Simulation summary

crystal, space group, theory, result
Mg15Hf48GeN16, Fmm2, DFT-r2SCAN, bulk modulus 126 GPa
MgNi2P, Pnma, DFT-r2SCAN, volume 12.6 Å³/atom